Computed values

compound & symmetry & method & remark & total magnetic moment per atom [μB/atom] \\
\hline
CuAuI4 & P42/mcm & HSE & - & 0.00 \\
PrBr3 & P63/m & r2SCAN+rVV10 & 4f moments left out & 0.00 \\
CaHf4O9 & I-4 & r²SCAN & - & 0.00 \\
Li3Cr3S4I4 & R3m & r²SCAN & the magnetic order is undecided & 0.64 \\
RhGe3P3 & R3m & r²SCAN & - & 0.00 \\
KCdAs & P63/mmc & r²SCAN & - & 0.00 \\
Ni2CoGa & P4/mmm & r²SCAN & - & 0.55 \\
Fe5CoP3 & Ama2 & r²SCAN & - & 0.94 \\
Re3OsN & P63mc & r²SCAN & - & 0.00 \\
L12 TaRh3 & - & r²SCAN & - & 0.00 \\
Sn2BrF3 & P-3m1 & HSE & - & 0.00 \\
CrSb3 & Im-3 & r2SCAN+rVV10 & - & 0.75 \\
ErRhSn & P-62m & r²SCAN & 4f moments left out & 0.00 \\
OsBe2B2 & Imm2 & GGA-PBE & - & 0.00 \\
Hf2ZrTi6 & P6/mmm & r²SCAN & - & 0.00 \\
Tb2CuGe4O12 & P-1 & r²SCAN & 4f moments left out; the magnetic order is undecided & 0.00 \\
AgAl3S5 & P21 & r2SCAN+rVV10 & - & 0.00 \\
CsKSiF6 & F-43m & GGA-PBE & - & 0.00 \\
Pd4As2Se7 & P1 & r²SCAN & - & 0.00 \\
RbVWCl6 & Cm & r2SCAN+U+rVV10 & - & 0.00 \\
Na3AgFe2O6 & C2/m & r2SCAN+U & - & 0.00 \\
Ta4V2Ni3Si3 & Amm2 & r²SCAN & the magnetic order is undecided & 0.00 \\
TaTeI3 & C2/m & r2SCAN+D4 & - & 0.01 \\
KAgSe & Pnma & r2SCAN+rVV10 & - & 0.00 \\
KSrCrF6 & I-4 & r2SCAN+U & the magnetic order is undecided & 0.33 \\
Li4Rh2GaPb & I-42d & GGA-PBE & - & 0.00 \\
Ti2RePd & P4/mmm & GGA-PBE & - & 0.00 \\
TcO(SO4)·H2O & C2 & r²SCAN & - & 0.00 \\
Li4Mn4NiAs4 & P4mm & r²SCAN & - & 0.00 \\
CaHfO2(OH)2 & P21/c & r2SCAN+rVV10 & - & 0.00 \\
TlLuHgSe3 & Cmcm & r2SCAN+rVV10 & - & 0.00 \\
Pb2HgWO6 & R3 & r²SCAN & - & 0.00 \\